DFT results

With HSE06, we obtain for a Mo dopant on a Si site (MoSi) in CdI2-type silicon(IV) sulfide (space group P-3m1) (1 out of 9) (remark: doubtful: it includes the strain energy of another functional's geometry) a ΔE_sub of 0.68 eV.